{"formula": "hydrogen at a Σ3 (112)[11̄0] symmetrical tilt grain boundary in face-centered cubic rhodium", "case": "1.41 solute atoms per nm²", "xc": "r2SCAN", "remark": "this method missed its lab check", "segregation energy at the most stable site, relative to the most stable site in bulk Rh (negative = bound) [eV]": -0.29}